According to r2SCAN, Ca3Fe2Ge4 [C2/m, No. 12] has a K0 of 60 GPa.